According to r2SCAN+rVV10, In6SnCl8 [R-3] has an atomic volume of 31.2 Å³ per atom.
At the r²SCAN level, Ca₂Rh₄InSn₃ [P4̄m2] shows an atomic volume of 21.3 Å³ per atom.
At the r²SCAN level, BaMg4Au2 [P42/mnm] shows an atomic volume of 23.9 Å³ per atom.
According to r2SCAN+rVV10, Y6Ge2SbTe3 [C2/m] has an atomic volume of 28.1 Å³ per atom.
At the r²SCAN level, Cu₂ZnO₄ [P1̄] shows an atomic volume of 10.2 Å³ per atom.
According to r²SCAN, Fr₂KEuF₆ [Fm3̄m] has an atomic volume of 22.1 Å³ per atom.
According to r²SCAN, LaMg8 [I4/mmm] has an atomic volume of 24.9 Å³ per atom.
At the r²SCAN level, Sc₈O₂N [P3̄m1] shows an atomic volume of 19.1 Å³ per atom.